Calculated properties

1. Cs2MgFe(CN)6 (space group Fm-3m): r2SCAN meta-GGA V/N 17.5 Å³/atom
2. Ti3NbGa2C2 (space group P3m1): r2SCAN meta-GGA V/N 13.8 Å³/atom
3. CaCu2O3 (space group Cmmm): r2SCAN meta-GGA V/N 11.8 Å³/atom
4. TlPb2YBr8 (space group P2/m): r2SCAN+rVV10 V/N 36.0 Å³/atom
5. C16H13Cl2FN2OS (space group P-1): r2SCAN+rVV10 V/N 10.7 Å³/atom
6. In2GeS (space group I-42d): r2SCAN+rVV10 V/N 27.4 Å³/atom
7. Sb2SeSI2 (space group Pm): r2SCAN+rVV10 V/N 32.5 Å³/atom
8. Pd4Pt4Ag (space group I4/mmm): r2SCAN meta-GGA V/N 15.3 Å³/atom
9. Ba2AgZn4Al3 (space group P-4m2): r2SCAN meta-GGA V/N 22.7 Å³/atom
10. ThTe3 (space group P21/m): r2SCAN+rVV10 V/N 35.7 Å³/atom
11. YAgF4 (space group I41md): r2SCAN meta-GGA V/N 17.0 Å³/atom
12. Cs2LaPuSe4 (space group P2/m): r2SCAN+rVV10 V/N 34.8 Å³/atom